Simulation summary

Compound & Symmetry & Theory & E_form [eV per atom] \\
\hline
HfN4Zr3 & C2/m, monoclinic & DFT-PBEsol & -1.98 \\